| Crystal | Space group | Method | CBM effective mass [mₑ] |
|---|---|---|---|
| Ca6N2SbAs | Fm-3m | r2SCAN | 0.25 |